1. wurtzite AlN [P6_3mc], Hf-Ti pair (Hf_Al–Ti_Al), charge 0, spin 1, about C1 symmetry, nucleus: Al with 4 N at 1.85 to 1.90 Å, 3.15 Å from the atom with the most spin: HSE06 quadrupole coupling constant CQ(²⁷Al) 2.68 MHz, asymmetry of the EFG tensor 0.76, local spin population from Voronoi analysis 0.010 electrons, atomic s spin population ρs (PAW sphere) 0.004 electrons, l = 1 component of the spin population in the atom's PAW sphere 0.005 electrons, d-orbital spin population in the atom's PAW sphere 0.001 electrons